First-principles data

- HfO2 (space group Pca21), interstitial Pd: r2SCAN with HSE06 band edges (remark: a lower state may be missing; less sure for a partly filled d or f shell; a charge may not be stable; the host's gap may be too narrow) transition level above valence band (-2/-3) 5.44 eV, transition level below conduction band (-2/-3) 0.64 eV, transition level above valence band (-3/-4) 5.50 eV, transition level below conduction band (-3/-4) 0.59 eV
- m-ZrO2, substitutional Al on the Zr site, spin state with total moment 2 μB for defect charge +1 and 1 μB for defect charge 0: DFT-r2SCAN (remark: the same atoms are lower as another defect; the host itself traps this carrier about as well; this method missed its lab check) transition level above valence band (+1/0) 0.01 eV, transition level below conduction band (+1/0) 4.15 eV
- vacancy of Se in free-standing monolayer WSSe (Janus 2H): r2SCAN+rVV10 with spin–orbit coupling (remark: such values missed their lab check) transition level above valence band (0/-1) 1.40 eV, transition level below conduction band (0/-1) 0.18 eV, transition level relative to the vacuum level (0/-1) -4.02 eV
- wurtzite AlN (space group P63mc), Li on Al's site, in its lowest form at each charge: DD-r2SCAN (remark: not checked against measurements) transition level above valence band (-1/-2) 2.35 eV, pressure coefficient of the transition level's height above the valence band (-1/-2) 2 meV/GPa, pressure coefficient of the transition level's depth below the conduction band (-1/-2) 42 meV/GPa
- Sb atom adsorbed on the surface of a freestanding 1T-HfS2 monolayer: dielectric-dependent range-separated hybrid r2SCAN (remark: such values missed their lab check) transition level above valence band (+2/+1) 1.20 eV, transition level below conduction band (+2/+1) 1.85 eV, transition level relative to the vacuum level (+2/+1) -6.29 eV, transition level above valence band (+1/0) 2.02 eV, transition level below conduction band (+1/0) 1.03 eV, transition level relative to the vacuum level (+1/0) -5.47 eV
- cubic GaP, substitutional O on the P site, spin state with total moment 0 μB for defect charge +1 and 1 μB for defect charge 0: DFT-HSE06 (remark: this level is far from its measurements) transition level above valence band (+1/0) 1.39 eV, transition level below conduction band (+1/0) 0.87 eV; vs experimental value: GaP (F-43m): defect level above the valence band = 1.453 eV (for O, donor, first electron, P site, optical threshold from valence band to 1S(A1), optical absorption threshold), defect level below the conduction band = 0.896 eV (for O, deep donor)
- trigonal Te (space group P3121), interstitial Si: DD-RSH-CAM (remark: an unsure finite-size correction; a lower state may be missing; spin-orbit coupling matters here, and is left out; a charge may not be stable; this method missed its lab check) transition level above valence band (+2/0) 0.13 eV, transition level below conduction band (+2/0) 0.31 eV
- 3C-SiC (space group F-43m), Co on C's site: DD-RSH-CAM + a hydrogenic model with r2SCAN's band mass (remark: less sure for a partly filled d or f shell; a lower state may be missing; this method missed its lab check) transition level above valence band (+1/0) 2.40 eV, transition level below conduction band (+1/0) 0.04 eV